DFT results

r2SCAN on r2SCAN+rVV10 geometries run on free-standing (011) slab of monoclinic (P21/c) ZrO₂ with 8 cation layers, 3 HF adsorbed on each surface per 38 Å² cell (remark: not checked against measurements) finished: surface formation energy (mean of both faces, relative to the crystal and free HF at 0 K) = -0.96 J/m², relative energy (references: bulk monoclinic P21/c and free HF, 0 K) = -285.0 meV per cation, binding energy per adsorbed HF relative to the pristine film (negative for favorable binding) = -2.014 eV
r2SCAN on r2SCAN+rVV10 geometries run on freestanding Hf₀.₅Zr₀.₅O₂ membrane with (111) faces and 5 cation layers, derived from the centrosymmetric Pbcn polymorph, pristine surface, alternating planes of hafnium and zirconium, indexed using lattice parameters 4.9, 5.7 and 5.2 Å (remark: not checked against measurements; it may have no barrier to the lower form; only metastable) finished: surface formation energy (mean of both faces) = 1.40 J/m², relative energy ΔE referenced to monoclinic P21/c bulk = 530.5 meV per cation, absolute vacuum-level difference between the two surfaces = 0.16 eV
LDA on r2SCAN+rVV10 geometries run on substrate-free HfO₂ film 5 cation layers thick, cut parallel to the (111) plane of the cubic Fm-3m crystal, at +3% biaxial strain, bare, held to its symmetry (remark: not checked against measurements; keeps its phase only while its symmetry is held) finished: surface formation energy (mean of both faces, relative to the equally strained crystal) = 1.55 J/m², total energy minus that of the strain-free bulk P21/c structure = 701.1 meV per cation, absolute vacuum-level difference between the two surfaces = 0.00 eV